| Compound | Symmetry | Case | Method | Remark | Result |
|---|---|---|---|---|---|
| LaSi2 (lanthanum disilicide) | I41/amd | Si-rich by 0.2 at.% | r²SCAN + transition-state theory with r²SCAN vibrations | this method missed its lab check on diffusion in compounds; leaves out a mechanism that could be faster; a lower path may exist | Arrhenius activation energy at 300 °C of the net-transport (not tracer) diffusivity of Si (in the basal plane) 1.73 eV; log10 of the net-transport (not tracer) diffusivity of Si in cm²/s at 100 °C (in the basal plane) -24.4; log10 of the net-transport (not tracer) diffusivity of Si in cm²/s at 300 °C (in the basal plane) -16.2; log10 of the net-transport (not tracer) diffusivity of Si in cm²/s at 400 °C (in the basal plane) -14.0; prefactor of the net-transport (not tracer) diffusivity of Si (in the basal plane) 0.1 cm²/s; activation volume of the net-transport (not tracer) diffusivity of Si (in the basal plane) 0.96 atomic volumes |
| Si(001)-(2×1), bare except at the reaction site | - | reaction SiH2Cl* → SiHCl* + H* (decomposition of an adsorbed fragment; the group's H moves to a surface Si atom that is bonded to its site, and its Si atom bonds to a surface Si atom that is bonded to its site) at neighbouring atoms of two dimers in one row (Si-SiH2Cl and Si-Cl), surface cell area 2.36 nm² | transition-state theory on HSE06-D3(BJ)//r²SCAN+rVV10 | r2SCAN+rVV10 missed its lab check on barriers; a bare dimer is flat rather than buckled in some state | log10 of the rate constant of crossing the barrier in s⁻¹ (400 °C) 7.7; log10 of the rate constant of crossing the barrier in s⁻¹ (600 °C) 8.8; log10 of the rate constant of crossing the barrier in s⁻¹ (800 °C) 9.5; log10 of the rate constant of crossing the barrier in s⁻¹ (1000 °C) 10.0 |
| amorphous InGaZnO4 with a low mass density of 5.24 g cm⁻³ | - | Zn atom (neighbours O at 1.90, 1.95, 2.03 and 2.30 Å; H at 1.76 Å; nearest metal Ga at 2.90 Å; 1.76 Å from the defect) at interstitial H (charge 0; as H on metal; nearest metals Zn at 1.8 Å, In at 2.7 Å, In at 3.0 Å, Zn at 3.4 Å and Zn at 3.5 Å) | LAK on r²SCAN geometries | a learned potential made the glass; this form is never the stable one in HSE06 | net s spin on the atom (in its PAW sphere) -0.008 electrons; net p spin on the atom (in its PAW sphere) 0.028 electrons; net d spin on the atom (in its PAW sphere) 0.075 electrons |
| fluorinated monoclinic HfO2(-111), with 18.3 F per nm² | - | ligand transfer F* + AlH(CH3)2 → H* + AlF(CH3)2, which hands H to a top Hf atom (originally bonded to 5 F and 3 O), 1.31 nm² cell | r²SCAN+rVV10 | other bonds change too; the starting site has a lower form; the surface is metastable, as it has a lower form | zero-point correction to the activation barrier (from the adsorbed state) -0.02 eV; zero-point correction to the transition-state energy (relative to the separated reactants) 0.10 eV; zero-point correction to the reaction energy (from the separated reactants to the separated products) 0.06 eV |
| an N vacancy near the interface of SiO2 on the polar faces of GaN | - | 3.9 Å into the GaN from interface 1, the Ga face, (0001), of GaN against SiO2, at a site bonded to 4 Ga | TASK | one site in one model; not converged with the cell's size; the same calculation in HSE06 missed its lab check | transition level above valence band of GaN (+3/+1) 0.03 eV |
| the Σ11 (554)/(-1-18)[1-10] asymmetric tilt grain boundary in bcc Mo | - | - | DFT-r2SCAN | - | radius of the largest interstitial hole, to the nearest nucleus 2.19 Å |
| GaN (wurtzite), Ca content 16.7% and Ge content 16.7% of cation sites | - | no applied stress, one SQS realization with cell contents Ga32Ca8Ge8N48, uniformly poled (one domain) | DFT-r2SCAN | not checked against measurements | piezoelectric constant e33 0.77 C/m²; piezoelectric constant e31 -0.42 C/m²; piezoelectric constant e15 -0.29 C/m²; piezoelectric constant e31,f of a clamped film -0.69 C/m² |
| reactant complex of the gas-phase abstraction Rh(C2H4)2(acac) + H → Rh(CH3C(O)CHC(CH2)O)(C2H4)2 + H2 | - | doublet; acac: acetylacetonate | r²SCAN-D4//ωB97X-D3(BJ) | not checked against measurements | enthalpy at 298 K relative to the separated reactants -122.4 kJ/mol |
| N2H4* dissociation to NH2NH* and H* on the Ru(0001) surface with 1.9 preadsorbed EtCp ligands per nm² | - | 1.59 nm² surface supercell | r²SCAN+rVV10//rev-vdW-DF2 | the same calculation in rev-vdW-DF2 missed its lab check on clean surfaces' barriers; the clean surface's cell may differ in width | energy of the transition state less that on the clean surface, both relative to the gas 0.56 eV |
| the reaction Si(CH3)(OC(CH3)(CHC(CH3)(O)))* → SiOC(CH3)(CHC(CH3)(O))* + CH3* on Co(0001) | - | - | rev-vdW-DF2 | not checked against measurements | reaction energy (each species adsorbed separately) 0.68 eV |
| H adatom on free-standing monolayer GaS | - | - | rev-vdW-DF2 | the same atoms are lower as another defect; one charge is never the lowest in HSE06 (negative U); such values missed their lab check | transition level above valence band (+1/0) 1.57 eV; transition level below conduction band (+1/0) 0.85 eV; transition level relative to the vacuum level (+1/0) -4.87 eV; transition level above valence band (0/-1) 1.51 eV; transition level below conduction band (0/-1) 0.92 eV; transition level relative to the vacuum level (0/-1) -4.93 eV |
| gaseous tricarbonyl(2,3-dimethylbutadiene)ruthenium (Ru(dmbd)(CO)3) | - | C atom (bonded to 2 H, C and Ru; one of 2 alike), isolated molecule | RPBE ΔSCF on r²SCAN+rVV10 geometries | its lab check passed, but lacked some of these elements | core-level C 1s binding energy (from the vacuum level, calibrated to one measured line) 289.76 eV; core-level C 1s binding-energy shift (relative to C bonded to 4 H in gaseous CH4) -1.08 eV |
| NiSi | Pnma | Sn on Si's site | LAK + defect scattering theory | not checked against measurements | residual resistivity in the dilute limit (averaged over directions) 1.85 μΩ cm per at.% |
| the gas-phase dissociation 1-C4H8⁺ → allyl⁺ + CH3 | - | parent molecule: 1-butene, allyl: allyl radical | ωB97M-V//ωB97X-D3(BJ) | not checked against measurements | dissociation energy at 0 K 1.90 eV |
| cubic boron arsenide | F-43m | Be_B defect, defects of charge -1 at 1×10²⁰ cm⁻³, 300 K, single-mode relaxation time approximation, no scattering by free electrons or holes | HSE06 (partly with r²SCAN force constants) + T-matrix and Boltzmann transport | the same calculation in r2SCAN missed its lab check on dopants that give free carriers | phonon frequency (below which 50% of the heat is carried) 4.3 THz; phonon mean free path (below which 50% of the heat is carried) 330 nm |
| gas-phase reaction GeMe3(OMe) → GeHMe3 + HCHO | - | - | r²SCAN-D4//PBE0-D3(BJ) | not checked against measurements | activation enthalpy at 298 K (one step) 251.5 kJ/mol |
| RhI2 on MnP-type RhSi(011), Si-terminated, in the b < a < c axis setting | - | - | RPBE//rev-vdW-DF2 | the same calculation in rev-vdW-DF2 missed its lab check | formation energy (against Rh(s), HI(g) and H2(g)) -2.08 eV |
| aqueous conversion of [Zn(C2H3N3)2(H2O)4]²⁺ (octahedral, singlet, ligand bound by 2 ring N, protonated at ring N ×2) to [Zn(C2H3N3)2(H2O)3]²⁺ (trigonal bipyramidal, singlet, ligand bound by 2 ring N, protonated at ring N ×2) | - | balanced by liquid water; ligand, in any protonation state: 1,2,4-triazole | PBE0-D3(BJ)/SMD//B3LYP-D4 with no outer waters | not checked against measurements | standard Gibbs energy change at 25 °C -4.7 kJ/mol |
| polar orthorhombic (Pca21) Hf0.5Zr0.5O2 with Te on 3.12% of the cation sites | - | stress-free, one quasi-random Zr16Hf15TeO64 cell, lowest unconstrained path found for polarization reversal in 32 formula units | r²SCAN+rVV10 | not checked against measurements | switching barrier 58.1 meV per formula unit |
| single manganese adatom on suspended monolayer GaSe without defects | - | - | RPBE on r²SCAN+rVV10 geometries | not checked against measurements; a trap on the path costs more to leave | barrier to pass through the sheet from where it lands 0.53 eV |
| Σ35 (513)[11-2] symmetric tilt grain boundary in CsCl-type RuAl | - | - | LAK + Landauer transport | the same calculation in r2SCAN missed its lab check on pure metals' clean boundaries | specific resistance 1.29 fΩ m²; mean electron reflection probability 63.5 %; Landauer conductance per area 0.4933 ×10¹⁵ S/m² |
| cyclo[CCHCH2CH2CHCHCHCH] on Si-terminated IrSi(011) (axes b < a < c) | - | - | rev-vdW-DF2 | this method missed its lab check | formation energy (against CH4(g) and H2(g)) 7.85 eV |
| 4H-silicon carbide | - | Ti diffusing interstitially, path: the lowest for long-range travel within one plane, charge +2 | DFT-HSE06 | the supercell may bias an open shell's anisotropy; not checked against measurements | lowest principal value of the saddle's elastic dipole less the ground state's orientation average (positive if it expands the crystal) -10.5 eV; middle principal value of the saddle's elastic dipole less the ground state's orientation average (positive if it expands the crystal) 0.0 eV; highest principal value of the saddle's elastic dipole less the ground state's orientation average (positive if it expands the crystal) 24.2 eV |
| gas-phase dissociative ionization e⁻ + Sn(iPr)(NMe2) → Sn(iPr) + NMe2⁺ + 2 e⁻ | - | - | ωB97M-V//ωB97X-D3(BJ) | not checked against measurements; a ground state's spin is unsure; the ion is taken intact, though it has a lower isomer | thermochemical threshold energy at 0 K 11.51 eV |
| clean C54-TiSi2(001) | - | reaction Hf(NMe2)4 → Hf(NMe2)3* + NMe2* (Hf(NMe2)4 = tetrakis(dimethylamido)hafnium) at a full inhibitor layer of pyridine (bound by pyridine → C5H4N* + H*; 3.8 per nm²), less one molecule per cell,, 1.57 nm² slab cell, gas phase at 10 Pa | transition-state theory on rev-vdW-DF2//r²SCAN+rVV10 | not checked against measurements; an unconfirmed saddle; the inhibitors move aside, over an unknown barrier; the product can fall back, so it assumes a further step that takes 1 s; the slab has a lower form; with estimated vibrations | log10 of the net rate per site in s⁻¹, ignoring competing reactions (150 °C) -33.0; log10 of the net rate per site in s⁻¹, ignoring competing reactions (250 °C) -28.3; log10 of the net rate per site in s⁻¹, ignoring competing reactions (350 °C) -26.5 |
| aqueous Si(OSiH3)3-NHSiH3 + H3PO4 reaction (Si–N cleavage, silicon oxynitride cluster model) | - | with 3 extra explicit water molecules and 1 M etchant, via an associative route | PBE0-D3(BJ)/SMD//B3LYP-D4 | this method missed its lab check; the change with temperature is unreliable; ωB97M-V's Si-N barriers are far below those from measured etch rates | log10 of the Eyring rate per bond in s⁻¹ (80 °C, 1 mol/L of etchant) 2.6; log10 of the Eyring rate per bond in s⁻¹ (160 °C, 1 mol/L of etchant) 2.4 |
| α-cristobalite SiO2(101) surface with 4.9 single silanol groups per nm² | - | Hf atom (in C6H17HfN2; bonded to H and 2 N, and to 2 O of the surface) of the adsorbed product of the step O-Hf(NEtMe)3* + H2 → O-HfH(NEtMe)2* + HNEtMe (earlier: Hf(NEtMe)4 binds at O-H and loses NEtMe as HNEtMe), adsorbate coverage of 0.61 per nm² | r²SCAN ΔSCF on r²SCAN+rVV10 geometries | not checked against measurements; the product may have lower forms; less sure for a transition metal in a compound | core-level Hf 4f7/2 binding-energy shift (relative to Hf bonded to 4 N in gaseous Hf(NEtMe)4) 0.81 eV; initial-state part of the Hf 4f7/2 shift (relative to Hf bonded to 4 N in gaseous Hf(NEtMe)4) 1.17 eV; final-state (screening) part of the Hf 4f7/2 shift (relative to Hf bonded to 4 N in gaseous Hf(NEtMe)4) -0.36 eV |
| the aqueous reaction H2O + [GeF6]²⁻ → HF + [GeF5(OH)]²⁻ | - | undissociated molecules at 1 mol/L in pure water, no explicit solvent | LC-ωPBE-D3(BJ)/SMD//B3LYP-D4 | checked against only a few measurements; the continuum hydrates HF too weakly; continuum solvation is poor at so high a charge | Gibbs energy of reaction at 25 °C 55.6 kJ/mol |
| bixbyite In2O3 | Ia-3 | H on O's site, charge +1, no free-carrier scattering, 1e20 defects/cm³ | PBEsol (partly with r²SCAN force constants) + T-matrix and Boltzmann transport | the same calculation in r2SCAN missed its lab check on dopants that give free carriers; rough, as an atom is too loosely held to be harmonic | lattice thermal conductivity at 300 K (with only the defect's mass change) 12.8 W/(m K) |
| (2×2) phase of fcc-site O on Ir(111) at 1/4 ML coverage | - | C atom (bonded to F, and to O and Ir of the surface) of intact adsorbed CF, adsorbate coverage of 0.98 per nm² | r²SCAN ΔSCF on r²SCAN+rVV10 geometries | not checked against measurements; at best metastable, as a reacted form is lower; a bond of the surface opens | core-level C 1s binding-energy shift (relative to C bonded to 4 H in gaseous CH4, after adding the adsorbate-free surface's work function) 2.06 eV; initial-state part of the C 1s shift (relative to C bonded to 4 H in gaseous CH4, after adding the adsorbate-free surface's work function) 6.24 eV; final-state (screening) part of the C 1s shift (relative to C bonded to 4 H in gaseous CH4, after adding the adsorbate-free surface's work function) -4.18 eV |
| added Ru atom in a-SiN:H (H content 20 at.%) | - | charge 0 e, most stable site in each amorphous cell, cell-averaged | r²SCAN+rVV10 on r²SCAN geometries | not checked against measurements; the glass is a bond-switching model; the glass settled further in some cells | solution energy (against bulk Ru) 1.98 eV; solution energy (against a free Ru atom) -4.69 eV |
| third saddle point along the reaction path for Ga–As bond rupture by HF in water-solvated GaCl2(H2O)-AsH2 (cluster model for GaAs) | - | 3 further explicit waters, etchant at 1 mol/L, a path on which the metal first binds the new group; at this point: Ga-As breaks | ωB97M-V/SMD//B3LYP-D4 | - | Ga-As Wiberg bond order (bond to the leaving group) 0.26; intrinsic atomic orbital charge on the central Ga 1.01 e; intrinsic atomic orbital charge on the leaving As 0.21 e |